Ga on As's site near the interface of Al2O3 on In0.5Ga0.5As(110), 3.1 Å into the In0.5Ga0.5As from interface 1, the upper (110) face of In0.5Ga0.5As against Al2O3, at a site bonded to 2 Ga + 2 In by HSE06 (remark: one site in one model; a metastable level; this method missed its lab check) => ε(+2/+1) − E_VBM, In₀.₅Ga₀.₅As 0.07 eV, trap depth below the In₀.₅Ga₀.₅As conduction band edge, +2/+1 transition 0.45 eV, E(+2/+1) − E_V, with E_V of amorphous Al₂O₃ 4.15 eV, (+2/+1) charge transition level below the CBM of amorphous Al₂O₃ 1.29 eV